DFT results

r2SCAN-D4/SMD//B3LYP-D4 with no outer waters gives the complexation equilibrium [Pt(H2O)4]²⁺ + CH2N5⁻ ⇌ [Pt(CH3N5)(OH)(H2O)2]⁺ + H2O in water (ligand, in any protonation state: 5-aminotetrazolate) (remark: the same calculation in ωB97M-V/SMD missed its lab check; the method's mean absolute error on like measurements is 8.8 log units) a log10 of the association constant at 25 °C of 25.6. CCSD(T)//ωB97X-D3(BJ) predicts that electron-impact ion-pair formation from gas-phase GaCl(OH) yielding GaCl⁺ and OH⁻ (remark: not checked against measurements) has a thermochemical threshold at 0 K of 10.22 eV. r2SCAN ΔSCF on r2SCAN+rVV10 geometries predicts that a surface O atom (bonded to H and Si, and to Hf of the adsorbate; donating an H bond to O; 0.1 Å below the adsorbate-free surface's top heavy atom) beside intact adsorbed HfBr4 on α-cristobalite SiO2(101) slab with single (Q3) silanols at a coverage of 4.9 nm⁻² (adsorbate coverage of 0.61 per nm²) (remark: its lab check passed, but had no case like this) has an O 1s core ionization energy (relative to the vacuum level of the surface with no adsorbate, calibrated using one experimental peak) of 539.35 eV, an O 1s chemical shift referenced to the substrate's own O 1s line of 1.38 eV, an O 1s CLS in the initial-state approximation, relative to the substrate peak of 1.51 eV and a final-state relaxation term in BE(O 1s) − BE(substrate O 1s) of -0.13 eV. DD-PBE0 on HSE06 geometries gives the aluminum–vacancy complex (Al_Hf–Va_O) in ordered Hf0.5Zr0.5O2 [Pc, No. 7] (polar orthorhombic phase, Hf and Zr in alternate (001) planes, charge 0, spin 1/2, on the O site with 2 Hf and 2 Zr at a mean 2.19 Å, about C1 symmetry, nucleus: Hf with 6 O at 2.03 to 2.21 Å, with the most spin) (remark: hardly checked against measurements for such a metal; the isotropic part lacks core polarization) an isotropic component of the ¹⁷⁷Hf hyperfine tensor of 125 MHz and a ¹⁷⁷Hf anisotropic hyperfine parameter b (A∥ = a + 2b) of 10.5 MHz. binary-encounter-Bethe (BEB) theory on Hartree-Fock orbitals with an ωB97M-V threshold predicts that gaseous RhMe2 (name: dimethylrhodium) (remark: not checked against measurements; Hartree-Fock's electronic state may differ from DFT's) has a kiz (Maxwellian, Te = 2 eV) of 4.5e-16 m³/s, a kiz (Maxwellian, Te = 3 eV) of 3.2e-15 m³/s, a kiz (Maxwellian, Te = 5 eV) of 1.9e-14 m³/s and a kiz (Maxwellian, Te = 10 eV) of 9e-14 m³/s. PBE0-D3(BJ)//ωB97X-D3(BJ) gives the dissociative attachment process e + NbBr2 → Br⁻ + NbBr in the gas phase (remark: not checked against measurements) a thermochemical threshold at 0 K of 1.03 eV. optB86b-vdW on r2SCAN geometries gives vacancy-mediated copper diffusion in Ta2AlC [P63/mmc, No. 194] (Al-site substitutional–vacancy pair, vacancy also on the Al site) (remark: the same calculation in r2SCAN missed its lab check) an Ea for diffusion at constant cv of 0.79 eV. r2SCAN predicts that monoclinic (P21/c) Hf0.5Zr0.5O2 with Nd on 12.5% of the cation sites and compensating vacancies on 3.12% of the O sites (stress-free, one quasi-random Hf14Zr14Nd4O62 cell) (remark: not checked against measurements) has an energy referenced to the polar Pca21 structure of -21.6 meV per formula unit. rev-vdW-DF2 gives the band of the wag of AsH2 bonded to Ge (one mode per cell) at the reacting site after the step AsH3(g) → AsH2* + H* (at neighbouring atoms of two dimers in one row (bare Ge and bare Ge)) on bare Si(001)-2×1 (simulation cell of 2.4 nm²) (remark: not checked against measurements; the product may have lower forms) an infrared intensity I⊥ (per cell, field perpendicular to the surface plane) of 4.4 km/mol. detailed balance with unit sticking on optB88-vdW//rev-vdW-DF2 gives CH2CO on Ru(10-11) (remark: the same calculation in rev-vdW-DF2 missed its lab check on binding energies) a log10 k_des (s⁻¹) at 200 °C of -7.6, a log10 k_des (s⁻¹) at 300 °C of -3.1 and a log10 k_des (s⁻¹) at 400 °C of 0.0. ωB97M-V//ωB97X-D3(BJ) predicts that the vapor-phase ligand metathesis of TiF4 with SiH(CH3)3 giving TiHF3 and SiF(CH3)3 (remark: not checked against measurements) has a molar reaction enthalpy ΔrH at T = 298 K of 34.5 kJ mol⁻¹, a Gibbs free energy of reaction at 100 °C and 1 bar of 29.4 kJ mol⁻¹, a Gibbs free energy of reaction at 200 °C and 1 bar of 28.1 kJ mol⁻¹, a Gibbs free energy of reaction at 300 °C and 1 bar of 26.6 kJ mol⁻¹ and a Gibbs free energy of reaction at 400 °C and 1 bar of 25.2 kJ mol⁻¹. B2GP-PLYP-D3(BJ)//ωB97X-D3(BJ) predicts that the gas-phase dissociative ionization e⁻ + InMe(OEt) → In(OEt) + CH3⁺ + 2 e⁻ (remark: not checked against measurements) has a thermochemical threshold at 0 K of 10.31 eV. r2SCAN ΔSCF predicts that the fluorine–silicon complex (F_O–Si_Zr) in m-ZrO2 (charge +1, on the O site with 3 Zr at 2.05 to 2.16 Å, atom: O with 1 Si at 1.78 Å and 3 Zr at 2.23 to 2.78 Å, 1.8 Å from the defect) (remark: such values missed their lab check) has an oxygen 1s core-electron binding energy minus its value at the same site in the defect-free lattice of 0.28 eV, an O 1s BE shift referenced to the mean over O sites in the pristine host of 0.51 eV, an initial-state component of the oxygen 1s XPS chemical shift, referenced to the same crystallographic site in the defect-free host of 0.14 eV and a ΔEB(O 1s) due to final-state effects (vs. the same site in the pristine host) of 0.14 eV. r2SCAN on r2SCAN+rVV10 geometries gives a surface O atom (bonded to H and Zn, and to Ga of the adsorbate; donating an H bond to O; 0.5 Å above the adsorbate-free surface's top heavy atom) beside the adsorbed product of the step O-H* + GaEt3 → O-GaEt2* + C2H6 on (0001)-oriented wurtzite-phase ZnO, surface-hydroxylated to 5.6 bridging OH groups/nm² (adsorbate coverage of 0.92 per nm²) (remark: the slab has an unscreened polarization field; the product may have lower forms) a Bader charge on O in the ground state of -1.33 e and a Bader charge of O with the core hole (hole charge included) of -0.87 e. transition-state theory on HSE06-D3(BJ)//r2SCAN+rVV10 predicts that the etch step *TiF + HF(g) → *TiF-F + H (on 1 O) (HF splitting its H-F bond; once the site has reacted with 1 HF) on clean anatase TiO2 (101) slab (cell area 1.16 nm²) (remark: not checked against measurements) has a log10 of the reaction rate per free site (s⁻¹) from the gas at 1 Torr and 250 °C of -2.1, a log10 of the reaction rate per free site (s⁻¹) from the gas at 1 Torr and 600 °C of -0.2, a lg(k/s⁻¹) at 25 °C, reactant already adsorbed of -6.1, a lg(k/s⁻¹) at 250 °C, reactant already adsorbed of 2.1 and a lg(k/s⁻¹) at 600 °C, reactant already adsorbed of 6.5. LAK with a full core hole on r2SCAN geometries gives the O atom (of those within 4 Å) whose 1s level changes most at an O vacancy (charge +2) in amorphous InGaZnO_x (In/Ga/Zn molar ratio 1/2/1) (remark: such values missed their lab check; a learned potential made the glass; some sites include a lasting rearrangement of the glass) a mean O K-edge absorption onset over 16 sites (cross-section threshold 0.25 Mb, 1 eV broadening, calibrated to the measured ZnO peak) of 532.06 eV, a lower end of the range of oxygen K-edge onsets across 16 sites (defined at 0.25 Mb, 1 eV spectral broadening, energy axis calibrated with the measured ZnO peak) of 531.40 eV, a maximum O K-edge absorption onset over 16 sites (cross-section threshold 0.25 Mb, 1 eV broadening, calibrated to the measured ZnO peak) of 532.73 eV, a 1σ spread in the O K-edge onset energy across 16 sites of 0.42 eV, a mean O K-edge centroid energy for 16 sites (528–548 eV window, 1 eV broadening, calibrated against the experimental ZnO peak) of 538.53 eV and an O K-edge XANES centroid energy (min. of 16 sites, range 528–548 eV, broadening 1 eV, calibrated to the expt. ZnO peak) of 538.15 eV. LAK on r2SCAN geometries predicts that a Zn atom (bonded to 4 O at 1.96 to 2.05 Å) in low-density non-crystalline InGaZnO4 (mass density 5.24 g/cm³) (defect-free quenched configuration #8) (remark: such values missed their lab check; a learned potential made the glass; the sign means little, as η is near 1) has a ⁶⁷Zn NMR quadrupolar coupling parameter C_Q of 13.3 MHz. rev-vdW-DF2//r2SCAN+rVV10 gives tetrakis(tert-butoxo)hafnium adsorbed on a full inhibitor layer of butanethiol (bound by BuSH → C4H9* + S* + ½ H2; 2.7 per nm²) on bare (110) face of tungsten (supercell area of 1.48 nm²) (remark: not checked against measurements; the inhibitors move aside, over an unknown barrier) a molecular ΔE_ads (negative for binding) of -0.80 eV. RPBE predicts that Ni-for-Al substitution at the Σ5 (310)[001] symmetric tilt grain boundary in NiAl of CsCl type (one antisite atom per 0.78 nm²) (remark: not checked against measurements) has a Rice-Wang embrittlement energy per antisite atom, negative if embrittling, antisite atom left where cleavage leaves it of 0.69 eV. r2SCAN + Boltzmann transport gives fcc Ir(110) roughened by a half-monolayer strip of its own atoms between two straight steps (about 15.4 Å between adjacent steps, 84 Å² simulation cell area) (remark: this method missed its lab check) a 1 − p, with p the Fuchs specularity parameter (0 for specular reflection) of 0.677, a Δρ·d per surface, thick-film limit, averaged over current directions of 4.73 μΩ cm nm, an excess resistivity–thickness product per surface in the thick-film limit, with current along the [1-10] step edges of 3.01 μΩ cm nm and a Δρ⊥·t per surface in the large-thickness limit (current across the steps, along [001]) of 6.46 μΩ cm nm. r2SCAN gives an O atom (bonded to 2 In and 1 Zn; to 2 In and 2 Zn without the defect; 2.53 Å from the defect) at an O vacancy (charge +2; the missing O was bonded to 2 In and 2 Zn; nearest metals In at 2.2 Å, Zn at 2.5 Å, Zn at 2.5 Å, In at 2.7 Å and In at 3.2 Å) in amorphous InZnO_x (In/Zn = 1/3) (remark: such values missed their lab check; a learned potential made the glass) a nuclear quadrupole coupling constant C_Q of ¹⁷O of 4.76 MHz and a quadrupolar asymmetry parameter ηQ of 0.30. r2SCAN+rVV10 gives a free-standing HfO2 slab (parent phase: tetragonal P42/nmc, orientation: (110), cation layers: 6) (indexed with a = 3.6 Å, b = 3.6 Å, c = 5.2 Å, clean slab biaxially strained by -3%) (remark: not checked against measurements; it may have no barrier to the lower form; only metastable) a cation layer 1–2 spacing (surface layer = 1, avg. of both sides) of 2.628 Å, a cation layer 2–3 spacing (surface layer = 1, avg. of both sides) of 2.583 Å and a cation layer 3–4 spacing (surface layer = 1, avg. of both sides) of 2.564 Å. ωB97M-V//r2SCAN+rVV10 gives the etch step *GaCl2 + *N + HF(g) + HF(g) → *GaCl2-F + *N-H + HF(g) (HF splitting its H-F bond over GaCl2 and N, with a second HF as the proton's relay) on GaN(0001), with three Cl for every four top Ga atoms (cell area 1.05 nm²) (remark: not checked against measurements; a better way to the gas may need less; other bonds change too; the polar slab has an unscreened field; the product isn't quite the equation's) a desorption energy (E_des) of the gas-phase product of 0.06 eV. PBEsol on HSE06 geometries predicts that P on Si's site next to interstitial H in β-Si3N4 [P63/m] (charge +1, spin 1/2, about C1 symmetry, nucleus: Si with 4 N at 1.73 to 1.74 Å, 2.66 Å from the atom with the most spin) (remark: this charge is never the stable one) has a Voronoi spin population of the atom of 0.000 electrons. rev-vdW-DF2 predicts that NH2_ad → NH_ad + H_ad on RhSi(011) (MnP-type, Si-terminated, axes b < a < c) (remark: not checked against measurements) has a ΔE of reaction with adsorbates at infinite separation of 1.25 eV. PBE0-D3(BJ)/SMD//B3LYP-D4 predicts that the acidic hydrolysis of the SiC or SiCO cluster model Si(OH)3-CH2SiH3 at its Si–C bond by H3O⁺ in the aqueous phase (3 more waters included explicitly, 1 mol dm⁻³ etchant, proceeds dissociatively) (remark: this method missed its lab check; no saddle was found, so a constrained structure stands in for it; probably too high, as the hydronium must stay beside the bond) has a TS4 Gibbs free energy w.r.t. reactants at infinite separation (Si–O bond making, 25 °C) of 124.1 kJ mol⁻¹. LAK on r2SCAN geometries gives an O atom (bonded to 1 In and 2 Ga at 1.92 to 2.13 Å) in amorphous InGaO_x (In/Ga = 2/1) (defect-free quenched configuration #2) (remark: such values missed their lab check; a learned potential made the glass) a nuclear quadrupole coupling constant C_Q of ¹⁷O of -3.36 MHz. B3LYP-D4/C-PCM gives the aqueous oxidation of the Si-Si bond of Si(SiH3)2(OH)-SiH3 (a cluster model of silicon) by HO2⁻ (3 further explicit waters, etchant at 1 mol/L, multistep oxidation) (remark: this method missed its lab check) a ΔG at 25 °C from the lower to the upper of the two points defining the ωB97M-V barrier of 48.3 kJ mol⁻¹. HSE06 gives a Si dangling bond (backed by three N) with added Cl near the interface of SiO2 on Si3N4 (distance from interface 1 into the amorphous Si3N4: 2.0 Å) (remark: one site in one model) a net magnetic moment (spin only) in charge state 0 of 0.00 Bohr magnetons, a shortest bond length of the Cl atom, to Si, charge state 0 of 2.041 Å and an IAO partial charge on Cl (charge state 0) of -0.26 e. ωB97M-V/SMD//B3LYP-D4 predicts that the aqueous cleavage of the Ge-O bond of Ge(OH)3-OGe(OH)3 (a cluster model of GeO2) by H2O2 (keeping its O-O bond) (3 further explicit waters, etchant at 1 mol/L, associative path) (remark: this method missed its lab check) has an electronic energy of the product complex relative to the isolated reactants of -38.2 kJ mol⁻¹. ωB97M-V//PBE0-D3(BJ) in PySCF predicts that the gas-phase reaction Al(iPr-amd)Cl2 → Al(CH3CH(CH3)NC(CH3)NCHCH3)Cl2 + CH3 (iPr-amd: N,N'-diisopropylacetamidinate) (remark: not checked against measurements) has an enthalpy change for the reaction at 298 K of 331.3 kJ mol⁻¹. r2SCAN-D4//PBE0-D3(BJ) predicts that the gas-phase reaction [Zn(NH2)2]2 → 2 Zn(NH2)2 (remark: not checked against measurements) has a ΔH_diss(298 K) of 136.8 kJ mol⁻¹.